First-principles data

| Compound | Symmetry | System | Method | Remark | Energy of formation [eV/atom] | experimental value |
|---|---|---|---|---|---|---|
| tetragonal Sr3Sc2S6 (strontium scandium sulfide) | I4/mmm | - | DFT (PBEsol) | - | -2.0 | - |
| orthorhombic HfVSi4 (hafnium vanadium silicide) | Amm2 | - | MACE-MPA-0 (machine-learned potential) | - | -0.4 | - |
| triclinic In2Na10S5Se3 | P1 | - | DFT (PBEsol) | - | -1.0 | - |
| Hf3ZrSn4Te16 | - | sheet | DFT (PBEsol) | doubtful: it includes the strain energy of another functional's geometry | -0.4 | - |
| In2GaAsSb2 | Imm2 | - | PET-OMat-S (machine-learned potential) | - | -0.1 | - |
| monoclinic Br5Cd3Cl | Cm | - | PET-MAD-S 1.6+D3(BJ) (machine-learned potential) | - | -1.3 | - |
| Al2TeSe | - | sheet | DFT (PBEsol) | - | -0.5 | - |
| rock-salt calcium oxide | Fm-3m | - | PBEsol+D3(BJ) | doubtful: it includes the strain energy of another functional's geometry | -3.1 | formation enthalpy -635.1 kJ/mol (cubic, 298 K) |
| monoclinic ScAlN2 (scandium aluminum nitride) | Cm | - | DFT-LDA | doubtful: it relaxed to a cell whose proportions differ from the given one's by over 8% | -1.9 | - |
| orthorhombic Fe3CoIr3In intermetallic | Pmmm | - | SevenNet-l3i5 (machine-learned potential) | - | 0.0 | - |
| 1T-tin diselenide | P-3m1 | 2D sheet, 1 monolayer | PBE+D3 | - | -0.3 | - |
| hexagonal GePd2 | - | - | r2SCAN meta-GGA | doubtful: it includes the strain energy of another functional's geometry | -0.5 | - |
| orthorhombic Sc2AlInN4 (scandium aluminum indium nitride) | Pmmm | - | r2SCAN meta-GGA | - | -1.3 | - |
| Hf3S2Se2Te2 | C2/m | sheet, 1 layer | DFT-LDA | doubtful: it includes the strain energy of another functional's geometry | -1.2 | - |
| rhombohedral GeSb4SnTe8 | R-3m | - | rev-vdW-DF2 | - | -0.2 | - |
| hexagonal TaNbN2 (tantalum niobium nitride) | P-6 | - | MACE-MPA-0 (machine-learned potential) | - | -1.0 | - |
| Ga3Te2Se | - | sheet | DFT-LDA | doubtful: it includes the strain energy of another functional's geometry | -0.3 | - |
| In3AlGa2P2As4 | C222 | - | DFT (PBE) | - | -0.3 | - |
| orthorhombic Al3As2GaSb2 | Cmm2 | - | DFT (PBEsol) | - | -0.2 | - |
| rhombohedral BiGeSbSe4 | R3m | 2D sheet, 1 monolayer | PET-MAD-S 1.6 (machine-learned potential) | doubtful: it includes the strain energy of another functional's geometry | -0.3 | - |
| rhombohedral Bi2FeRuO6 (bismuth iron ruthenium oxide) | R3 | - | DFT (PBEsol) | - | -1.2 | - |
| orthorhombic titanium orthosilicate | Cmmm | - | MACE-MPA-0 (machine-learned potential) | - | -2.9 | - |
| cerussite (lead carbonate) | Pnma | - | SCAN | doubtful: it includes the strain energy of another functional's geometry | -1.5 | formation enthalpy -700 kJ/mol, or -1.451 eV/atom (cerussite, 298 K) |
| CdI2-type hafnium disulfide | - | 2D sheet, 1 monolayer | PBE+D3(BJ) | - | -1.6 | - |
| orthorhombic RhCo2 intermetallic | Immm | - | DFT-LDA | doubtful: it includes the strain energy of another functional's geometry | 0.1 | - |
| monoclinic Ga2O8Sc2Si | C2/m | - | DFT (PBE) | doubtful: it includes the strain energy of another functional's geometry | -2.5 | - |
| trigonal BaMgN2Na2O8 | P-3 | - | MACE-MPA-0+D3(BJ) (machine-learned potential) | - | -1.4 | - |
| monoclinic HfZrCl8 (hafnium zirconium chloride) | P2 | - | rVV10 | doubtful: it includes the strain energy of another functional's geometry | -2.0 | - |
| tetragonal HfTa2O6 (hafnium tantalum oxide) | I4/mmm | - | revPBE | doubtful: it includes the strain energy of another functional's geometry | -2.5 | - |
| HfSn2Se6 | C2/m | sheet, 1 layer | MACE-MPA-0+D3(BJ) (machine-learned potential) | - | -0.6 | - |
| monoclinic Ta3ZrNb2N3 (tantalum zirconium niobium nitride) | Cm | - | r2SCAN meta-GGA | - | -1.1 | - |
| orthorhombic IrCoPd2As2 (iridium cobalt palladium arsenide) | Pmn21 | - | DFT (PBE) | - | -0.3 | - |